First-principles data

Ga$_3$Co$_2$Ba [Cmcm] was studied in r2SCAN, where its Co quadrupolar coupling magnitude equals 18.4 MHz and its highest Co NQR frequency equals 3.71 MHz.
USc$_2$NaO$_6$ [R3] was studied in r²SCAN+U, where its volume equals 13.0 Å³/atom.
Within r²SCAN+rVV10, P$_4$O$_3$S$_6$ [P2$_1$/m] is found to have a n(P 3p) per atom summed over filled states of 1.9, a DOS-weighted average of E − E$_{VBM}$ over occupied P 3p states of -5.05 eV, a n(O 2p) per atom summed over filled states of 4.7, a DOS-weighted average of E − E$_{VBM}$ over occupied O 2p states of -5.58 eV, a n(S 3p) per atom summed over filled states of 4.3 and a DOS-weighted average of E − E$_{VBM}$ over occupied S 3p states of -1.99 eV.
Rh$_2$Ca$_3$Sb$_3$ [Cmcm] was studied in r2SCAN, where its volume equals 23.8 Å³/atom.
Al$_3$ZnPd$_6$ [P2$_1$/m] was studied in r2SCAN, where its partial DOS of Pd 4d states at E$_F$ per eV and Pd atom equals 0.21, its partial DOS of Zn 3d states at E$_F$ per eV and Zn atom equals 0.007 and its partial DOS of Al 3p states at E$_F$ per eV and Al atom equals 0.33.
UPb$_2$Se$_4$ [Pbam] was studied in r²SCAN+rVV10, where its μ_0M_s equals 0.11 T.
Al$_4$RhLa [Pmma] was studied in r2SCAN, where its n(La 5d) per atom summed over filled states equals 2.3, its occupied La 5d band center relative to the Fermi level equals -2.73 eV, its n(La 4f) per atom summed over filled states equals 0.2, its occupied La 4f band center relative to the Fermi level equals -1.83 eV, its n(Rh 4d) per atom summed over filled states equals 8.5 and its occupied Rh 4d band center relative to the Fermi level equals -3.78 eV.
Cu$_2$Zr [I4/mmm] was studied in r2SCAN, where its spectral width of the hyperbolic regime equals 0.00 eV and its interband ε$_2$ averaged over 800–2500 nm equals 32.
Within r2SCAN, Zn$_3$PdRh$_2$Zr$_3$ [P$\bar{6}$2m] is found to have a ρλ along the worst axis of 21.2 ×10⁻¹⁶ Ω m².
Within r²SCAN+rVV10, HgAg$_2$GeTe$_3$S [Cm] is found to have an E(VB) − E(VB−1) of 0.03 eV.
Within r2SCAN, Ru$_2$Sr$_5$N$_7$ [P$\bar{1}$] is found to have an elastic tensor component C$_{44}$ of 35.4 GPa, an elastic tensor component C$_{55}$ of 31.5 GPa, an elastic tensor component C$_{66}$ of 42.2 GPa, an elastic tensor component C$_{14}$ of -4.0 GPa, an elastic tensor component C$_{15}$ of -8.4 GPa and an elastic tensor component C$_{16}$ of -6.9 GPa.
PdIrBa$_6$ [C2/m] was studied in r²SCAN+rVV10, where its formation energy from the elements equals -0.26 eV atom⁻¹.
Within r2SCAN, LaTi2Ir2 [I4/mmm] is found to have a reflection dip wavelength λ$_{dip}$ of 450 nm and a reflectivity at the bottom of the spectral dip of 38 %.
SnRhLu [P$\bar{6}$2m] was studied in r2SCAN, where its average QTAIM atomic volume of Lu equals 14.6 Å³, its average QTAIM atomic volume of Rh equals 23.0 Å³ and its average QTAIM atomic volume of Sn equals 22.5 Å³.
Au$_6$Rb$_{12}$O [R$\bar{3}$] was studied in r2SCAN, where its density of states at the Fermi energy including spin-orbit interaction equals 0.71 per eV per atom.
SnAl$_3$Pt$_4$La$_2$ [P$\bar{4}$m2] was studied in r2SCAN, where its elastic tensor component C$_{11}$ equals 179 GPa, its elastic tensor component C$_{12}$ equals 68.8 GPa, its elastic tensor component C$_{13}$ equals 116 GPa, its elastic tensor component C$_{33}$ equals 165 GPa, its elastic tensor component C$_{44}$ equals 36.5 GPa and its elastic tensor component C$_{66}$ equals 12.4 GPa.
Within r2SCAN, Ta$_2$Y$_2$C$_3$ [C2/m] is found to have a partial DOS of Y 4d states at E$_F$ per eV and Y atom of 0.42, a partial DOS of Ta 5d states at E$_F$ per eV and Ta atom of 0.59 and a partial DOS of C 2p states at E$_F$ per eV and C atom of 0.098.
Within r2SCAN, Zn$_8$Mg$_3$La$_3$ [Immm] is found to have a C$_{abs}$/V of a small sphere in water (400–700 nm) of 18 μm²/μm³ and a C$_{abs}$/V of a small sphere in water (700–1350 nm) of 4.3 μm²/μm³.
MnCrO4 [C2/m] was studied in HSE06, where its size of the largest magnetic moment inside any manganese atomic sphere equals 4.12 μ_B and its size of the largest magnetic moment inside any chromium atomic sphere equals 0.13 μ_B.
InAg$_2$AsSe$_4$ [P1] was studied in r²SCAN with spin–orbit coupling, where its spin splitting of the valence band equals 5 meV, its k-linear spin-splitting coefficient of the valence band equals 0.14 eV Å and its spin splitting of the conduction band equals 34 meV.
Within r2SCAN, RhNiLaP$_2$ [P4/nmm] is found to have a shear modulus of elasticity of 66.8 GPa, a Young's modulus of elasticity of 174 GPa, a Poisson's ratio (μ) of 0.30, a density of 7.34 g/cm3, a bulk modulus of 146 GPa and an elastic anisotropy index Aᵁ of 0.19.
Within r2SCAN, caesium hydrogen monofluorophosphate (CsHPO$_3$F) [P$\bar{1}$] is found to have a theoretical smallest direct band-gap energy E$_g$,dir of 6.10 eV.
Ni3Ge2 [R-3m] was studied in r2SCAN, where its reflectance at 450 nm equals 48 %, its reflectance at 550 nm equals 60 %, its reflectance at 633 nm equals 67 % and its reflectance at 650 nm equals 67 %.
Within r2SCAN, LaPt2Al4 [Pnma] is found to have an average partial charge on lanthanum by Bader partitioning of 1.54 e, an average partial charge on platinum by Bader partitioning of -3.79 e and an average partial charge on aluminum by Bader partitioning of 1.51 e.